| Crystal | Symmetry | Case | Functional | Result |
|---|---|---|---|---|
| TiVO$_4$ | Pc | -1.5% uniaxial strain along [010] | PBEsol | distance from titanium to the furthest atom in its first coordination sphere 2.117 Å; average strain perpendicular to the loading direction 0.573 % |
| HfTi$_4$C$_2$N$_3$ | Imm2 | - | PBE | distance from titanium to the furthest atom in its first coordination sphere 2.246 Å |
| TiSi | Cmmm | +2.25% biaxial strain in the (001) plane | PBEsol | distance from titanium to the furthest atom in its first coordination sphere 2.805 Å; strain perpendicular to the (001) plane -1.736 % |
| TiS3 | P21/m | -1.5% biaxial strain in the (001) plane | PBE+D3(BJ) | distance from titanium to the furthest atom in its first coordination sphere 2.579 Å; strain perpendicular to the (001) plane 0.622 % |
| Hf$_2$ZrTiO$_8$ | C222 | +1.5% biaxial strain in the (001) plane | PBEsol | distance from titanium to the furthest atom in its first coordination sphere 2.047 Å; strain perpendicular to the (001) plane -1.837 % |
| TiZr$_2$NbSi$_4$ | Pmmm | - | PBE | distance from titanium to the furthest atom in its first coordination sphere 2.595 Å |
| TiWO$_5$ | Pm | +1% biaxial strain in the (001) plane | r²SCAN | distance from titanium to the furthest atom in its first coordination sphere 2.155 Å; strain perpendicular to the (001) plane -0.638 % |
| TiMoSi$_4$ | F222 | -1% uniaxial strain along [100] | PBEsol | distance from titanium to the furthest atom in its first coordination sphere 3.174 Å; average strain perpendicular to the loading direction 0.168 % |
| Ti$_2$CuAl | Cmmm | - | r²SCAN | distance from titanium to the furthest atom in its first coordination sphere 2.894 Å |
| bronze-phase titanium dioxide | - | +2.4% uniaxial strain along [001] | PBE | distance from titanium to the furthest atom in its first coordination sphere 2.211 Å; average strain perpendicular to the loading direction -0.710 % |
| TiSe$_2$O$_6$ | P2$_1$/c | -3% biaxial strain in the (100) plane | PBE | distance from titanium to the furthest atom in its first coordination sphere 1.992 Å; strain perpendicular to the (100) plane 1.482 % |
| Ba2CaTi3O9 | Cmmm | - | PBEsol | distance from titanium to the furthest atom in its first coordination sphere 1.998 Å |
| HfTi$_3$O$_8$ | Cmmm | +3% biaxial strain in the (100) plane | r²SCAN | distance from titanium to the furthest atom in its first coordination sphere 2.093 Å; strain perpendicular to the (100) plane -1.222 % |
| titanium orthosilicate (TiSiO$_4$) | C2/m | +3% uniaxial strain along [010] | r²SCAN | distance from titanium to the furthest atom in its first coordination sphere 1.959 Å; average strain perpendicular to the loading direction -0.757 % |
| Ti3CuAl2 | P2/m | +2% biaxial strain in the (001) plane | PBE | distance from titanium to the furthest atom in its first coordination sphere 2.918 Å; strain perpendicular to the (001) plane -1.396 % |
| TiWSi$_4$ | Amm2 | -2.4% uniaxial strain along [001] | r²SCAN | distance from titanium to the furthest atom in its first coordination sphere 2.664 Å; average strain perpendicular to the loading direction 0.627 % |